Calculated properties

## CuCl2(001), reaction Cu(acac)2* → Cu vacancy + Cu(acac)2(g) at a top Cu atom (originally bonded to 4 Cl), 1.67 nm² cell
rev-vdW-DF2//r2SCAN+rVV10 results
remark: not checked against measurements; a lower magnetic state may exist; a state is an ion pair, not a neutral adsorbed molecule; a state may be metastable; an electron also moves, which the equation doesn't show; its electronic state is in doubt
desorption energy of the etching product: 1.78 eV

## isolated neutral W–Pb diatomic system, for the lowest-energy unrestricted determinant found
scalar-relativistic r2SCAN results
net number of unpaired electrons at 1 Å: 0.00
net number of unpaired electrons at 1.1 Å: 0.00
net number of unpaired electrons at 1.2 Å: 2
net number of unpaired electrons at 1.3 Å: 2
net number of unpaired electrons at 1.4 Å: 2
net number of unpaired electrons at 1.8 Å: 4

## tungsten adatom on copper (100)
transition-state theory on RPBE with r2SCAN+rVV10's prefactor results
remark: the same calculation in r2SCAN+rVV10 missed its lab check on barriers; functionals disagree on its spin
k_hop per path along the easiest direction (T = 25 °C): 16 s⁻¹
k_hop per path along the easiest direction (T = 100 °C): 2800 s⁻¹
k_hop per path along the easiest direction (T = 250 °C): 1e+06 s⁻¹
k_hop per path along the easiest direction (T = 400 °C): 2.7e+07 s⁻¹

## gas-phase reaction MoCl4(thf)2 + NH3 → MoCl3(NH2)(thf)2 + HCl, thf: tetrahydrofuran
r2SCAN-D4//PBE0-D3(BJ) results
remark: not checked against measurements
ΔH(298 K) of reaction: 35.0 kJ mol⁻¹

## H atom elimination from SnH2F2 upon gas-phase electron capture to leave the SnHF2⁻ anion
r2SCAN-D4//ωB97X-D3(BJ) results
remark: not checked against measurements
thermodynamic energy threshold E_thr at 0 K: 0.06 eV

## O vacancy with added F near the amorphous HfO2/amorphous In3GaZn2O8 interface, 0.0 Å into the a-HfO2 from interface 2
DFT (r2SCAN) results
remark: one site in one model; includes a wider rearrangement of the stack; a lower structure may be missing; not checked against measurements
E_bind of F (isolated-atom reference, positive = stable against loss of the atom), E_F at the amorphous In3GaZn2O8 VBM: 3.83 eV
F binding energy with E_F at midgap of a-In3GaZn2O8 (free-atom reference, positive = bound): 4.42 eV
energy released on binding a free F atom, with the Fermi level at the conduction-band minimum of amorphous In3GaZn2O8: 5.01 eV

## cyclo[C(CH2)CHCHCHCHCH]* + O* → cyclo[C(CH)CHCHCHCHCH]* + OH* on Mo(110)
harmonic transition-state theory on rev-vdW-DF2 results
remark: this method missed its lab check on barriers
log₁₀(k_1/s⁻¹), forward step, per site with θ = 1 for each adsorbed reactant, T = 200 °C: -1.9
log₁₀(k_1/s⁻¹), forward step, per site with θ = 1 for each adsorbed reactant, T = 300 °C: 0.7
log₁₀(k_1/s⁻¹), forward step, per site with θ = 1 for each adsorbed reactant, T = 400 °C: 2.5
lg(k_rev/s⁻¹) at 300 °C, site-normalised, unit coverages: 9.4

## amorphous In-Ga-Zn oxide (In:Ga:Zn = 1:3:2), Ga atom (bonded to 4 O; to 5 O without the defect; 2.32 Å from the defect) at an O vacancy (charge +2; the missing O was bonded to 3 Ga; nearest metals Ga at 2.3 Å, Ga at 2.6 Å, Ga at 2.8 Å, Ga at 2.8 Å and Zn at 2.9 Å)
DFT (r2SCAN) results
remark: not checked against measurements; a learned potential made the glass; without the cell's charged background, about 0.2 eV higher per unit of positive charge; with the core hole its sign may differ
Ga 1s binding energy shift in the initial-state approximation, relative to the Ga mean in the pristine film: -0.10 eV
ΔE_B(Ga 1s, initial state) with respect to the same site in the defect-free cell: 0.16 eV

## GaP (F-43m), slip by 1/2[1-10] on the (111) plane, shuffle set, ε_xx = ε_yy = −2% with x and y in the slip plane
LDA on r2SCAN geometries results
remark: not checked against measurements
γ_us (normal relaxation only): 1382 mJ/m²

## freestanding (001)-oriented Hf0.5Zr0.5O2 thin film 6 cation layers thick, cut from the ferroelectric orthorhombic Pca2_1 phase, polar axis c, Hf and Zr in alternate planes, with 1 × (O replaced by N on the positive face and H⁺ added on the negative face) per 26 Å² cell
LDA on r2SCAN+rVV10 geometries results
remark: not checked against measurements; sensitive to the arrangement of H
E_vac at the face with positive polarisation charge referenced to E_vac at the face with negative polarisation charge: 1.46 eV

## hydroxylated α-cristobalite SiO2(101) (single silanols, 4.9 OH/nm²), reaction O-SiH2I* + NH2 → O-SiHI* + NH3 (hydrogen abstraction by a radical; following O-H* + SiH2I2 → O-SiH2I* + HI; the grafted Si is bonded to one O of the surface), simulation box cross-sectional area: 1.63 nm2
r2SCAN+rVV10 results
remark: not checked against measurements; no other adsorption site was searched
adsorption energy E_ads of the reactant (negative = exothermic): -0.59 eV

## gas-phase electron-impact dissociative ionization PtI2 + e⁻ → I⁺ + PtI + 2e⁻
r2SCAN-D4//ωB97X-D3(BJ) results
remark: not checked against measurements; includes a large, rough spin-orbit shift
thermodynamic energy threshold E_thr at 0 K: 13.52 eV

## freestanding (100)-oriented ZrO2 thin film 6 cation layers thick, cut from the ferroelectric orthorhombic Pca2_1 phase, polar axis c, 1×2 cell, bare, doped with 1 La for Zr and 1 interstitial H per 51 Å² cell, dopants in the second cation layer
r2SCAN on r2SCAN+rVV10 geometries results
remark: the same calculation in r2SCAN+rVV10 missed its lab check; includes a move of the H to the surface
energy of segregation from the slab's innermost layers (negative when energetically favourable): -1.001 eV per La

## c-Si, defect pair of a substitutional As impurity and Cl at an interstitial site (As_Si–Cl_i), net charge 0 e
DFT (r2SCAN) results
remark: such values missed their lab check; one k-point can split like atoms by about 0.3 eV; the frozen core may make Si's shifts 10 to 20% too large
initial-state chemical shift of the Si 2p binding energy with respect to the defect-free host, averaged over 3 atoms located 4.2 Å from the center of the defect: -0.03 eV
initial-state ΔBE(Si 2p) vs. defect-free crystal (single atom at r = 4.4 Å from defect center): 0.00 eV
initial-state chemical shift of the Si 2p binding energy with respect to the defect-free host, averaged over 2 atoms located 4.5 Å from the center of the defect: -0.01 eV
initial-state chemical shift of the Si 2p binding energy with respect to the defect-free host, averaged over 2 atoms located 5.9 Å from the center of the defect: -0.20 eV
initial-state ΔBE(Si 2p) vs. defect-free crystal (single atom at r = 6.1 Å from defect center): -0.23 eV
initial-state ΔBE(Si 2p) vs. defect-free crystal (single atom at r = 6.3 Å from defect center): -0.17 eV

## β-Ga2O3 (C2/m), P on Ga's site, tetrahedral Ga site, charge +2, no free-carrier scattering, 1e20 defects/cm³, averaged over directions
r2SCAN + T-matrix and Boltzmann transport results
remark: this method missed its lab check on dopants that give free carriers
LTC at 300 K with the defect modelled solely by its mass difference ΔM: 18.2 W/m·K

## amorphous InZnO_x (In/Zn = 1/1), O atom (neighbours In at 2.01 Å (which has 5 O), In at 2.12 Å (5 O), In at 2.12 Å (6 O)), defect-free, melt-quenched sample 4, broadened by 1 eV, energy scale aligned to the experimental peak of ZnO
r2SCAN with half a core hole results
remark: such values missed their lab check; a learned potential made the glass
O K-edge absorption onset at a cross section of 0.25 Mb: 531.29 eV
center of gravity of the O K-edge absorption from 528 to 548 eV: 538.20 eV
energy of the 1st of 3 peaks in the oxygen K-edge X-ray absorption spectrum: 533.3 eV
O K-edge photoabsorption peak location (no. 2 of 3): 538.0 eV
O K-edge XAS peak energy E_peak (3rd of 3): 541.8 eV

## amorphous oxide with a metal composition of In:Ga:Zn = 1:1:4, Ga atom (bonded to 3 O and 1 H; to 4 O without the defect; 1.87 Å from the defect) at an O vacancy holding one H (charge +1; as H on metal; the missing O was bonded to 2 Ga and 1 Zn; nearest metals Zn at 1.9 Å, Ga at 1.9 Å, Ga at 1.9 Å, Ga at 3.2 Å and Ga at 3.4 Å)
LAK on r2SCAN geometries results
remark: such values missed their lab check; a learned potential made the glass
C_Q (e²qQ/h) of ⁷¹Ga: 33.9 MHz

## wurtzite GaN (P63mc), Ru on Ga's site, net spin 1 μB at charge +2 and 0 μB at charge +1
DFT (r2SCAN) results
remark: such values missed their lab check
relaxation energy in charge state +2, from the equilibrium geometry of charge state +1: 0.40 eV
mean number of phonons emitted (Huang–Rhys factor) on relaxing in charge state +2 from the charge +1 geometry: 6.9
energy of the effective phonon mode at charge +2, 1D configuration coordinate for the +2/+1 transition: 47 meV
relaxation energy in charge state +1, from the equilibrium geometry of charge state +2: 0.42 eV
mean number of phonons emitted (Huang–Rhys factor) on relaxing in charge state +1 from the charge +2 geometry: 7.2
energy of the effective phonon mode at charge +1, 1D configuration coordinate for the +2/+1 transition: 49 meV

## amorphous oxide with a metal composition of In:Ga:Zn = 2:1:1, Ga atom (bonded to 4 O at 1.83 to 1.89 Å), sample 5, generated by quenching, no defect introduced
r2SCAN with semicore states results
remark: such values missed their lab check; a learned potential made the glass
C_Q (e²qQ/h) of ⁷¹Ga: -18.5 MHz

## Si DB with Si_2O backbonding near the HfO2/Si(001) interface, 0.4 Å into the Si from interface 1, the upper (001) face of Si against HfO2, total charge +1, reaction: Si-H + H on an anion → bare Si + H2
HISS results
remark: one path at one site in one model; a doubtful saddle; no saddle lies above both ends; more than one step, with one saddle converged; the same calculation in HSE06 missed its lab check
saddle-point energy measured from the separated neutral dangling bond, H2 in vacuum and a hole at the valence band maximum of silicon: -0.37 eV

## Sb single atom + V_S(top) in free-standing 1T-ZrS2 monolayer
HSE06+rVV10 on r2SCAN+rVV10 geometries results
remark: the same calculation in r2SCAN+rVV10 missed its lab check; may not be converged
adsorption energy at the most stable site, relative to the isolated atom (positive = bound): 3.23 eV
energy of the transition state for crossing the sheet, with the free atom as zero: 0.50 eV
energy at the global minimum site vs. adatom on the pristine sheet: -2.84 eV
energy at the through-sheet saddle point with respect to an adatom on the defect-free sheet: 0.89 eV

## NH3 adsorbed on the bare (0001) facet of Co, adsorbed as the whole molecule, 1.19 per square nanometre
vdW-DF2 results
shortest bond length between an N atom of the adsorbate and an Co atom of the surface: 2.18 Å

## amorphous oxide with a metal composition of In:Ga:Zn = 4:1:1, In atom (with a share of the trapped electrons; neighbours O at 2.11, 2.15, 2.17 and 2.31 Å; nearest metal In at 2.97 Å; 2.84 Å from the defect) at interstitial H (charge -1; as a hydroxyl; nearest metals In at 2.4 Å, Zn at 2.6 Å, In at 2.8 Å, In at 2.8 Å and In at 3.1 Å)
LAK on r2SCAN geometries results
remark: such values missed their lab check, which had only other elements; a learned potential made the glass; metals trap two of the electrons, and in HSE06 such forms are almost never as stable as charge +1; includes a lasting rearrangement of the glass
indium-115 quadrupolar coupling C_Q: 287 MHz
electric field gradient asymmetry parameter: 0.28

## amorphous InGaZnO4 of low density (5.53 g/cm³), In atom (bonded to 5 O at 2.05 to 2.34 Å), defect-free, quenched sample 7
DFT (r2SCAN) results
remark: such values missed their lab check, which had only other elements; a learned potential made the glass
indium-115 quadrupolar coupling C_Q: -273 MHz
electric field gradient asymmetry parameter: 0.53